Calculated properties

tetragonal ordered Cd₀.₅Zn₀.₅S in P4̄m2 by GGA-PBE => density 4.370 g/cm³, mean distance to the nearest neighbour 2.422 Å, lattice constant a 4.000 Å, lattice constant c 5.746 Å, shortest distance from Cd to another atom 2.551 Å
tetragonal SnZrSr₂O₆ in I4/m, biaxial ε∥ = +0.75%, (001) plane by vdW-DF-cx => calculated smallest direct gap 3.898 eV
cubic FeSr₂H₆ in Fm3̄m by r²SCAN => calculated smallest direct gap 1.868 eV
monoclinic HfSi₃O₈ in P2, biaxial ε∥ = +0.75%, (001) plane by PET-OMat-S (machine-learned potential) => energy relative to the unstrained cell 1.513 meV/atom, mean in-plane stress, positive in tension 3.622 GPa
monoclinic ordered SnGe₁.₅Si₀.₅N₄ in Cm by PET-OMAD-S (machine-learned potential) => volume 10.7 Å³ per atom
monoclinic VNaO₂ in C2/m, biaxial ε∥ = +1%, (001) plane by SevenNet-0 (machine-learned potential) => energy relative to the unstrained cell 1.594 meV/atom, mean in-plane stress, positive in tension 2.275 GPa
rhombohedral Ga₇N₂As₅ in R3m by LDA => energy of formation -0.24 eV per atom
Ca2ZrSnO6 in P4/mmm, at 2.5 GPa by GGA-PBE => volume 13.5 Å³ per atom
hexagonal VHfN₂ in P6̄m2 by MS2 (remark: doubtful) => mean Fermi velocity 3.210 10⁵ m/s
hexagonal ordered Hf₀.₅Ti₀.₅N in P6̄m2 by GGA-PBE => density of states within about 0.2 eV of the Fermi level 0.282 states/eV per atom
tetragonal TiO₂ (titanium dioxide) in P4₂/nmc by GW (G0W0 from PBE) => calculated band gap 3.81 eV [experiment: TiO2 (anatase, I41/amd): band gap = 3.2 eV]
tetragonal VWGeSi₃ in P4mm by LDA+SOC (remark: doubtful: it includes the strain energy of another functional's geometry) => energy of formation -0.35 eV per atom
Sc₅BiSe₂Te₇, atomically thin sheet by BLYP => mean electron mass 0.62 electron masses
BaHgFeAs2 in F222 by r²SCAN => net moment 0.00 μB per atom
monoclinic SnSi₄C in Cm by GGA-PBE (remark: doubtful) => density of states within about 0.4 eV of the Fermi level 0.123 states/eV per atom
hieratite (potassium fluorosilicate), -1.6% strain applied along the [001] axis by PBE+D3 (remark: doubtful) => hole mass (harmonic mean over directions) 5.374 m_e
rhombohedral Sn₂GaLiO₆ in R3 by GGA-PBE (remark: doubtful) => hole mass (harmonic mean over directions) 2.063 m_e
cubic AlTa in Pm3̄m by LAK (remark: doubtful: it includes the strain energy of another functional's geometry) => energy of formation 0.06 eV per atom [experiment: AlTa (phase not stated): formation enthalpy = -19.2 kcal/mol (298 K)]
tetragonal SnHfPb₂O₆ in P4/mmm by MACE-MPA-0 (machine-learned potential) => volume 14.1 Å³ per atom
hexagonal Cu₂La in P6/mmm by PBE+SOC => density of states within about 0.2 eV of the Fermi level 0.655 states/eV per atom, mean Fermi velocity 5.108 10⁵ m/s
rhombohedral Al₂O₃ (aluminum oxide) in R3m, -1.5% strain applied along the [112̄0] axis by HSE06@PBE => calculated band gap 5.82 eV [experiment: unstrained Al2O3 (sapphire, R-3c): band gap = 9.0 eV (300 K)]
2H-SnS2 in P-3m1, +1% biaxial strain in the (0001) plane, other dimensions held by LDA => energy relative to the unstrained cell 2.108 meV/atom, mean in-plane stress, positive in tension 1.630 GPa
PbVGe2O7 in Ama2 by PBE+U => net moment 0.09 μB per atom
ZnCdPb4O6 in Cm by HSE06@PBE => calculated band gap 2.62 eV